First-principles data

We ran transition-state theory on rev-vdW-DF2//r²SCAN+rVV10 on H2 adsorbed on amorphous Si3N4 slab with NH2 and NH densities of 4.3 and 4.3 nm⁻² bearing the N-MoCl4* species left when MoCl5 reacts with N-H* and gives off HCl (1.16 nm² cell, gas at 10 Pa) (remark: not checked against measurements; one patch of a glass that a learned potential made; the precursor's own reaction is doubtful; the slab has a lower form) and found that its lg θ_eq for molecular adsorption at 250 °C, with no reactions considered is -7.5.